Calculated properties

- hydrogenated amorphous silicon carbide (SiC:H) with 42% H (modelled as Si40C44H60), reaction Si-H + HBr → Si-Br + H2 of one molecule with one Si-H bond, at one 1.49 Å bond picked for a low transition state, with the attacked Si bonded to 1 H and 3 C, and the leaving H to 1 Si, with the molecule beside it, before it reacts: r2SCAN+rVV10 (remark: the glass is a bond-switching model) leaving-group distance d(Si–H_lg) at the attacked Si 1.52 Å, distance between the attacked Si and the Br of the molecule 3.67 Å, d(Br_molecule–H_transferred) 1.47 Å, d(H_leaving–H_transferred) 1.50 Å